First-principles data

4H-SiC [P63mc] (started as P63mc) was studied in DFT-PBE (remark: doubtful: it includes the strain energy of another functional's geometry), where its energy relative to the R3m phase equals -0.04 meV per atom.